DFT results

Crystal & Case & Theory & Remark & Result \\
\hline
reaction Al(N(CH$_{3}$)$_{2}$)3* + CuI* → Al(N(CH$_{3}$)$_{2}$)3I* + Cu* on Al/Cu-terminated θ-CuAl$_{2}$(101) & - & r2SCAN+rVV10//rev-vdW-DF2 & this method puts whole depositions too far uphill & energy change of the surface reaction, each species adsorbed on its own 0.38 eV \\
dissociation of adsorbed NiI into adsorbed Ni and I on Al-terminated Ni$_{2}$Al$_{3}$(10$\bar{1}$1) & - & optB88-vdW//rev-vdW-DF2 & this method puts whole depositions too far uphill & energy change of the surface reaction, each species adsorbed on its own 0.24 eV \\
decomposition of chemisorbed or physisorbed C$_{2}$H$_{4}$ to surface-bound CH$_{2}$CH and H on Si/Ti-terminated Ti$_{5}$Si$_{3}$(0001) & - & RPBE//rev-vdW-DF2 & not checked against measurements; the program warned about an electronic state & energy change of the surface reaction, each species adsorbed on its own -0.81 eV \\
bond-breaking step CH$_{3}$CH$_{2}$OH* → CH$_{2}$CH$_{2}$OH* + hydrogen adatom on iridium (111) with a preadsorbed PF$_{3}$ density of 2.9 nm⁻² & surface cell area 1.03 nm² & rev-vdW-DF2 & not checked against measurements & energy change of the surface reaction, each species adsorbed on its own -0.15 eV \\
the reaction CH3CH2I* → C2H5* + I* on Ru(0001) precovered with 1.9 (EtCp) per nm² & 1.59 nm² cell & RPBE//rev-vdW-DF2 & not checked against measurements & energy change of the surface reaction, each species adsorbed on its own -0.54 eV \\
clean Ge(001)-(2×1) & reaction SiH2Cl2(g) → SiHCl2* + H* (dissociative adsorption; SiHCl2 goes to the B atom and H to the Ge atom) at the two atoms of one dimer (bare Ge and bare B), 2.56 nm² surface cell & rev-vdW-DF2//r2SCAN+rVV10 & not checked against measurements; one fragment hasn't reached its own site; other bonds change too & reaction energy relative to the separated reactants -1.44 eV \\
the reaction Al(CH3)2ClF* → Al(CH3)2Cl* + F* on Al/Ru-terminated RuAl(110) & - & r2SCAN+rVV10//rev-vdW-DF2 & this method puts whole depositions too far uphill; an adsorbate has partly split; the slab's lower magnetic state isn't used & energy change of the surface reaction, each species adsorbed on its own 0.26 eV \\
decomposition of surface-bound CH$_{3}$OH to surface-bound CH$_{3}$ and OH on aluminum-terminated NiAl(100) & - & optB88-vdW//rev-vdW-DF2 & not checked against measurements & energy change of the surface reaction, each species adsorbed on its own -2.39 eV \\
(111) surface of germanium with one H atop every top-layer Ge atom & etch step (*Ge)2GeI2 → the surface without it + GeI2(g) (GeI2 leaving; once the site has reacted with 1 HI), 1.25 nm² surface cell & r2SCAN+rVV10 & this method missed its lab check on desorption & reaction energy including product desorption 2.10 eV \\
amorphous Si$_{28}$B$_{24}$N$_{54}$C$_{8}$H$_{10}$ cell representing SiBCN with 8 at.% H & reaction Si-C + CH3OH → Si-OCH3 + H-C of one molecule with one Si-C bond, for one 1.93 Å Si–C bond selected for low transition-state energy, attacked Si coordinated by 3 N and 1 C, leaving C by 2 B and 2 Si, at 95°, 112° and 129° to the breaking bond & PBE0-D3(BJ) on r2SCAN+rVV10 geometries & the same calculation in r2SCAN+rVV10 missed its lab check on reaction energies; the glass is a bond-switching model; other bonds change too; this glass's gap and easiest reactions may be those of defects & reaction energy ΔE referenced to the isolated molecule and the bare glass, negative if favorable -0.61 eV \\
SiI* → I* + Si* on the Si-terminated (110) surface of Mo$_{5}$Si$_{3}$ & - & optB88-vdW//rev-vdW-DF2 & not checked against measurements & energy change of the surface reaction, each species adsorbed on its own -0.33 eV \\
the reaction Pt(CH2CHCH2)2* + H* → Pt(CH2CHCH2)* + CH3CHCH2* on Pt(111) & - & rev-vdW-DF2 & this method puts whole depositions too far uphill & energy change of the surface reaction, each species adsorbed on its own -0.08 eV \\
Mo(NH)I$_{3}$* → MoNI$_{3}$* + H* on the Mo/N-terminated β-Mo$_{2}$N(001) surface & - & optB88-vdW//rev-vdW-DF2 & this method puts whole depositions too far uphill; the program warned about an electronic state & energy change of the surface reaction, each species adsorbed on its own -0.19 eV \\
SiI$_{3}$OC(CH$_{3}$)(CHC(CH$_{3}$)(O))* → SiI$_{2}$OC(CH$_{3}$)(CHC(CH$_{3}$)(O))* + I* on Ni/Si-terminated NiSi(010) (axes b < a < c) & - & optB88-vdW//rev-vdW-DF2 & not checked against measurements; a lower, chelated state may have been missed & energy change of the surface reaction, each species adsorbed on its own -1.46 eV \\
the reaction SiH2I2* → SiHI2* + H* on Co/Si-terminated CoSi(100) precovered with 3.4 CH2CHCH2 per nm² & 1.17 nm² cell & optB88-vdW//rev-vdW-DF2 & not checked against measurements; the layer rearranges into a higher form than its reference, and a lower one may exist; it may split as it lands & energy change of the surface reaction, each species adsorbed on its own -0.12 eV \\
MoSi$_{2}$(110) surface step CH$_{3}$NH$_{2}$(a) → CH$_{3}$NH(a) + H(a) (tetragonal phase, Mo/Si-terminated) & - & RPBE//rev-vdW-DF2 & not checked against measurements & energy change of the surface reaction, each species adsorbed on its own 0.31 eV \\